Crystal  Space group  System  Method  Remark  Electron trapping cross-section at 300 K, direct multiphonon mechanism, trap charge +1 before capture [cm²]
monoclinic hafnium oxide  P21/c  Nb–H complex (Nb_Hf–H_i), total magnetization (μB): 1 for q = +1, 0 for q = 0, metastable minimum for q = +1  r2SCAN + one-dimensional multiphonon theory with HSE06 coupling  a lower electronic state was found; one vibration describes it poorly; such values missed their lab check badly, and real capture can be far faster  3.1e-15